First-principles data

| compound | symmetry | system | method | remark | result |
|---|---|---|---|---|---|
| WPt5Cu4(101) | P4/mmm, No. 123 | 10.9 Å thin film | r²SCAN | - | work function 5.01 eV |
| CuAl2-type Ta2Ni | - | Fe_Ni center, 1-in-8 replacement | MS0 | doubtful: it includes the strain energy of another functional's geometry | substitution energy 0.42 eV |
| In5Al3As4Sb4 | R3m, No. 160 | Al_In[0] center (site 3 of 5), 64-atom cell, chemical potentials of the pure elements | r²SCAN+SOC | doubtful: it includes the strain energy of another functional's geometry | formation energy -0.15 eV |
| Sc2CuGa3(11-20) | P3m1, No. 156 | 8.4 Å thin film | r²SCAN | - | work function 4.27 eV |
| Hf3ZnO | Cmcm, No. 63 | Ni_Zn center, 1-in-6 replacement | r²SCAN | - | substitution energy -0.41 eV |
| V3Mo3Sb2(10-10) | R32, No. 155 | 10.1 Å thin film | r²SCAN+SOC | - | density of states within about 0.2 eV of the Fermi level 0.782 states/eV per atom |
| BaLaCuS3 | Pnma, No. 62 | Cd_Cu center, 1-in-8 replacement | PET-MAD-S 1.6+D3(BJ) (machine-learned potential) | - | substitution energy 0.53 eV |
| Y2Cu3InGa4 | P-4m2 | - | r²SCAN | - | density of states within about 0.4 eV of the Fermi level 0.339 states/eV per atom |
| InAl2Sb3(100) | C2, No. 5 | 20.0 Å thin film | MS-PBEl | doubtful: it includes the strain energy of another functional's geometry | surface energy 0.49 J/m² |
| HfZrPd2Ge2 | Pmn21 | - | PBEsol | - | transverse speed of sound in a polycrystal 2.857 km/s; elastic Debye temperature 371.8 K |
| SrAg2Zn | R3m, No. 160 | H_i[0] center, 32-atom cell, chemical potentials of the pure elements | PBEsol | - | formation energy -0.26 eV |
| Ag2Sn | - | film, in (100) orientation,, ≈7 Å thick, Sn → Bi substitution at the outermost Sn sites | PBEsol | - | work function 4.28 eV |
| InCrS3 | - | Sb_S center (next to 1 Cr and 2 In) in a sheet, 1-in-12 replacement | HSEsol | doubtful: the moment doesn't fit the electron count, so bands are partly filled on this k-mesh | theoretical gap between filled and empty levels 0.000 eV; net spin moment of the cell 12 μB; largest spin moment on one atom 3.285 μB |
| LaIr2Ga2(100) | P4/nmm, No. 129 | 6.4 Å thin film | r²SCAN | - | mean distance to the nearest neighbour 2.571 Å; distance between the film's outermost nuclei 4.891 Å; shortest distance between two atoms 2.427 Å |
| CdHgZn2Te4(010) | Cm, No. 8 | 4.4 Å thin film | r²SCAN | - | electron affinity 3.22 eV |
| Mg2Co3Ga | P63/mmc | (10-10) surface, 8.4 Å film | r²SCAN | doubtful: it includes the strain energy of another functional's geometry | surface energy 1.76 J/m² |